CaHAsO4·2H2O (space group Cc)
functional: r2SCAN+rVV10 and r2SCAN
wavenumber ν̃ of the most intense IR line: 3002 1/cm
integrated intensity of the strongest infrared absorption band: 1411 km/mol
total IR intensity: 12094 km/mol
highest LO frequency of the IR-active modes: 3604 1/cm

NaBa3BiO6 (space group R-3c)
functional: r2SCAN
wavenumber ν̃ of the most intense IR line: 267 1/cm
integrated intensity of the strongest infrared absorption band: 1123 km/mol
total IR intensity: 6809 km/mol
highest LO frequency of the IR-active modes: 552 1/cm

FePdPt$_2$O$_6$ (space group No. 65)
functional: r2SCAN+U and HSE06
wavenumber ν̃ of the most intense IR line: 616 1/cm
integrated intensity of the strongest infrared absorption band: 1442 km/mol
total IR intensity: 3864 km/mol
highest LO frequency of the IR-active modes: 728 1/cm

Ba3YIrO6 (space group R-3c)
functional: r2SCAN
wavenumber ν̃ of the most intense IR line: 384 1/cm
integrated intensity of the strongest infrared absorption band: 2099 km/mol
total IR intensity: 6830 km/mol
highest LO frequency of the IR-active modes: 563 1/cm

AgGa(SO$_4$)$_2$ (space group No. 12)
functional: r2SCAN
wavenumber ν̃ of the most intense IR line: 1011 1/cm
integrated intensity of the strongest infrared absorption band: 2489 km/mol
total IR intensity: 8059 km/mol
highest LO frequency of the IR-active modes: 1294 1/cm

alpha-PtO$_2$ (space group No. 164)
functional: r2SCAN+rVV10 and r2SCAN
wavenumber ν̃ of the most intense IR line: 562 1/cm
integrated intensity of the strongest infrared absorption band: 1467 km/mol
total IR intensity: 1500 km/mol
highest LO frequency of the IR-active modes: 651 1/cm

Rb$_6$OBr$_4$ (space group No. 167)
functional: r2SCAN+rVV10 and r2SCAN
wavenumber ν̃ of the most intense IR line: 255 1/cm
integrated intensity of the strongest infrared absorption band: 642 km/mol
total IR intensity: 1379 km/mol
highest LO frequency of the IR-active modes: 291 1/cm

Mg2AlTaN4 (space group Pmn21)
functional: r2SCAN
wavenumber ν̃ of the most intense IR line: 647 1/cm
integrated intensity of the strongest infrared absorption band: 2305 km/mol
total IR intensity: 8311 km/mol
highest LO frequency of the IR-active modes: 875 1/cm

Ba(OH)Br·2H$_2$O (space group No. 129)
functional: r2SCAN+rVV10 and r2SCAN
wavenumber ν̃ of the most intense IR line: 2766 1/cm
integrated intensity of the strongest infrared absorption band: 7857 km/mol
total IR intensity: 12805 km/mol
highest LO frequency of the IR-active modes: 3839 1/cm

KPd$_2$O$_3$ (space group No. 166)
functional: r2SCAN
wavenumber ν̃ of the most intense IR line: 550 1/cm
integrated intensity of the strongest infrared absorption band: 996 km/mol
total IR intensity: 2482 km/mol
highest LO frequency of the IR-active modes: 599 1/cm

Y$_3$Cu$_3$Sb$_4$ (space group No. 220)
functional: r2SCAN
wavenumber ν̃ of the most intense IR line: 149 1/cm
integrated intensity of the strongest infrared absorption band: 1301 km/mol
total IR intensity: 1791 km/mol
highest LO frequency of the IR-active modes: 204 1/cm

GaSb
functional: r2SCAN+rVV10 and r2SCAN
wavenumber ν̃ of the most intense IR line: 227 1/cm
integrated intensity of the strongest infrared absorption band: 190 km/mol
total IR intensity: 190 km/mol
highest LO frequency of the IR-active modes: 235 1/cm
measured: zone-centre LO phonon 234 cm⁻¹ (298 K)

TeO$_3$ (space group No. 62)
functional: r2SCAN
wavenumber ν̃ of the most intense IR line: 753 1/cm
integrated intensity of the strongest infrared absorption band: 768 km/mol
total IR intensity: 3582 km/mol
highest LO frequency of the IR-active modes: 889 1/cm

ZnSb$_2$O$_3$Cl$_2$ (space group No. 62)
functional: r2SCAN+rVV10 and r2SCAN
wavenumber ν̃ of the most intense IR line: 545 1/cm
integrated intensity of the strongest infrared absorption band: 1310 km/mol
total IR intensity: 4617 km/mol
highest LO frequency of the IR-active modes: 810 1/cm

MgAlO(PO4) (space group P21/c)
functional: r2SCAN
wavenumber ν̃ of the most intense IR line: 1134 1/cm
integrated intensity of the strongest infrared absorption band: 822 km/mol
total IR intensity: 5451 km/mol
highest LO frequency of the IR-active modes: 1246 1/cm

Ba$_2$La$_2$ZnW$_2$O$_{12}$ (space group No. 148)
functional: r2SCAN
wavenumber ν̃ of the most intense IR line: 296 1/cm
integrated intensity of the strongest infrared absorption band: 4849 km/mol
total IR intensity: 18754 km/mol
highest LO frequency of the IR-active modes: 842 1/cm

Zn$_2$(O$_2$)(SeO$_4$)$_2$ (space group No. 14)
functional: r2SCAN and HSE06
wavenumber ν̃ of the most intense IR line: 855 1/cm
integrated intensity of the strongest infrared absorption band: 1210 km/mol
total IR intensity: 5252 km/mol
highest LO frequency of the IR-active modes: 990 1/cm

YBiS$_3$ (space group No. 11)
functional: r2SCAN+rVV10 and r2SCAN
wavenumber ν̃ of the most intense IR line: 169 1/cm
integrated intensity of the strongest infrared absorption band: 847 km/mol
total IR intensity: 2698 km/mol
highest LO frequency of the IR-active modes: 319 1/cm

CuAu-ordered InAlAs2 (space group P-4m2)
functional: r2SCAN+rVV10 and r2SCAN
wavenumber ν̃ of the most intense IR line: 340 1/cm
integrated intensity of the strongest infrared absorption band: 573 km/mol
total IR intensity: 1106 km/mol
highest LO frequency of the IR-active modes: 371 1/cm

LaIrF$_6$ (space group No. 225)
functional: r2SCAN
wavenumber ν̃ of the most intense IR line: 494 1/cm
integrated intensity of the strongest infrared absorption band: 2638 km/mol
total IR intensity: 3013 km/mol
highest LO frequency of the IR-active modes: 606 1/cm

SrCaTi2Ge2O10 (space group P21)
functional: r2SCAN
wavenumber ν̃ of the most intense IR line: 274 1/cm
integrated intensity of the strongest infrared absorption band: 2079 km/mol
total IR intensity: 20737 km/mol
highest LO frequency of the IR-active modes: 886 1/cm

orthorhombic NdCoO$_3$ (space group No. 62)
functional: r2SCAN+U
wavenumber ν̃ of the most intense IR line: 484 1/cm
integrated intensity of the strongest infrared absorption band: 524 km/mol
total IR intensity: 4723 km/mol
highest LO frequency of the IR-active modes: 674 1/cm

W$_3$Se$_2$S$_4$ (space group No. 156)
functional: r2SCAN+rVV10 and r2SCAN
wavenumber ν̃ of the most intense IR line: 253 1/cm
integrated intensity of the strongest infrared absorption band: 30.4 km/mol
total IR intensity: 47.6 km/mol
highest LO frequency of the IR-active modes: 435 1/cm

Ba2SiSe2S2 (space group P21/m)
functional: r2SCAN+rVV10 and r2SCAN
wavenumber ν̃ of the most intense IR line: 427 1/cm
integrated intensity of the strongest infrared absorption band: 424 km/mol
total IR intensity: 1926 km/mol
highest LO frequency of the IR-active modes: 547 1/cm